According to r2SCAN on HSE06 geometries, W replacing Hf (WHf) in o-hafnium oxide [Pca2$_1$] (charge -3, spin 1/2, about C1 symmetry, nucleus: Hf with 7 O at 2.04 to 2.51 Å, 2.94 Å from the atom with the most spin) (remark: hardly checked against measurements for such a metal; the electron may be partly the host's own; the isotropic part lacks core polarization) has a ¹⁷⁷Hf Fermi contact hyperfine interaction of -11.3 MHz and a ¹⁷⁷Hf anisotropic hyperfine parameter b (A∥ = a + 2b) of 0.78 MHz.